Computed values

DFT-r2SCAN predicts that Na$_{2}$Ho$_{3}$Ir$_{4}$Ge$_{10}$ [P4/mbm] has a modulus of rigidity of 46 GPa and a Young modulus of 122 GPa. DFT-r2SCAN gives ZrVZn4 [P63mc] a modulus of rigidity of 73 GPa and a Young modulus of 182 GPa. DFT-r2SCAN predicts that TiO$_{2}$ [Pbca] has a modulus of rigidity of 108 GPa and a Young modulus of 275 GPa. In experiments on TiO2 (phase not stated), the Young's modulus is 280 GPa (typical, dense ceramic). In experiments on TiO2 (rutile, P42/mnm), the shear modulus is 108.1 GPa. r2SCAN+rVV10 predicts that Ba$_{2}$BiGaO$_{6}$ [Fm$\bar{3}$m] has a modulus of rigidity of 86 GPa and a Young modulus of 215 GPa.